Simulation summary

compound  space group  case  method  remark  result
W3ReS2Se6  #6  -  HISS  doubtful: the cell's symmetry or starting geometry may have kept it from a lower structure  density of states within about 0.4 eV of the Fermi energy 0.151 states/eV per atom
In2Ga2STe3(11-20) slab  #160  10.4 Å thick film  PBEsol  -  mean nearest-neighbor separation 2.697 angstrom; separation of the film's two opposite outermost atomic planes 9.241 angstrom; shortest interatomic distance 2.276 angstrom
TiCo2Sn(110) slab  #123  8.7 Å thick film  PET-OMat-S (machine-learned potential)  -  surface energy γ 1.03 J/m²
NiAlS2(110) slab  #122  3.7 Å thick film  HSEsol  doubtful: this k-mesh is coarse for a metal  conduction band minimum below the vacuum level 3.49 eV
η-AuSn4(010) slab  #68  5.9 Å thick film  vdW-DF-C09  -  calculated VBM–CBM gap 0.00 eV
K2TlInAu4I8  #16  -  mBJ  -  conduction-band effective mass 2.28 m₀
Mo4NiCuAl10  #47  neutral molybdenum vacancy (VMo) (site 2 of 3), simulation box of 32 atoms  HSE06  -  density of states within about 0.4 eV of the Fermi energy 0.190 states/eV per atom
CsAuSe2S(001) slab  #15  14.1 Å thick film  sX-LDA  -  calculated smallest valence-to-conduction band gap at the same k-point 2.257 eV
TiRh6Al5(010) slab  #65  6.3 Å thick film  PBEsol  -  E_vac − E_F 4.88 eV
NaLiBa2H6  #123  substitutional magnesium on the sodium site (MgNa), 1 out of 4  r2SCAN+D3(BJ)  -  calculated largest spacing between adjacent energy levels near the Fermi level 2.742 eV; calculated HOMO-LUMO gap 0.000 eV
Zr3NiIrPdAl3  #174  -  LDA  -  formation energy per atom -0.82 eV atom⁻¹
Zr3NbPd2  -  (110) film, about 10 Å thick ({110} on the underlying cubic axes)  HSE06  -  density of states within about 0.2 eV of the Fermi energy 0.909 states/eV per atom
Ga8P3As5  Cm  Se substituting for P (site 3 of 3), 1 in 6  SevenNet-l3i5 (machine-learned potential)  -  substitution energy -0.21 eV
Mg2Al2Se3Te2  #164  sheet, 2 ML  HSE06+D3  -  calculated smallest valence-to-conduction band gap at the same k-point 3.045 eV; hole effective mass m_h* harmonically averaged over directions 0.539 m₀
Au2Bi3(0001) slab  #194  20.0 Å thick film  PBEsol  -  E_vac − E_F 4.20 eV
BaPbHgO2Br2  Cm  neutral Br-on-Pb antisite, 28-atom cell  DD-r2SCANH  -  calculated largest spacing between adjacent energy levels near the Fermi level 2.711 eV; calculated HOMO-LUMO gap 2.711 eV; net μ_spin per cell 1 Bohr magnetons; highest spin magnetic moment among all atomic sites 0.595 Bohr magnetons
ScZrGe(001) slab  #129  15.0 Å thick film  HISS  -  E_vac − E_F 3.11 eV
Hf3Nb3TiC7  #8  neutral carbon vacancy (VC) (site 5 of 7), simulation box of 42 atoms  r2SCAN+SOC  -  density of states within about 0.4 eV of the Fermi energy 0.253 states/eV per atom
MgLaPd2Al(100) slab  #129  8.5 Å thick film  WC  -  calculated VBM–CBM gap 0.00 eV
Bi3TeS3  Cm  -  rev-vdW-DF2  -  volume 28.0 Å^3/atom
InAl2As2Sb  #6  substitutional titanium on the indium site (TiIn) (next to 3 As and 1 Sb), 1 out of 4  PBEsol  -  calculated HOMO-LUMO gap 0.000 eV
NbV4Pt5  P4/mmm  -  LDA  -  density of states within about 0.4 eV of the Fermi energy 0.833 states/eV per atom
SrPd5Bi2  -  (001) film, thickness ≈ 12 Å, indices referred to the ordered cell, Pb substituted for the outermost Bi  AM05  -  E_vac − E_F 3.76 eV
Ir8Pt  #139  -  PBEsol  -  lowest Γ-point phonon frequency excluding acoustic modes (imaginary reported as negative) 118.9 cm-1
ScHfCu  #107  -  r2SCAN+SOC  -  density of states within about 0.2 eV of the Fermi energy 1.325 states/eV per atom; average v_F 2.242 10⁵ m/s
antiperovskite Sr3SnO  Pm-3m  -  HSE06  -  calculated HOMO-LUMO gap 0.196 eV
MoIr3Al2  P4/mmm  (110) surface, 12.2 Å film  r2SCAN+SOC  -  calculated VBM–CBM gap 0.00 eV
Mg2Sn3GeO6  #8  -  r2SCANh  -  calculated VBM–CBM gap 2.62 eV
YIn3Ir4O14  #166  -  AM05  -  density of states within about 0.4 eV of the Fermi energy 0.534 states/eV per atom; highest spin magnetic moment among all atomic sites 0.002 Bohr magnetons
Pd7In(100) slab  #139  7.8 Å thick film  PBEsol  -  E_vac − E_F 5.01 eV
Rh4Zn3Sb  #139  substitutional lead on the antimony site (PbSb), 1 out of 4  r2SCAN+rVV10  -  density of states within about 0.4 eV of the Fermi energy 0.249 states/eV per atom
CoPd3Si4  Pm  As substituting for Si (site 4 of 4), 1 in 16  r2SCAN  -  substitution energy 0.62 eV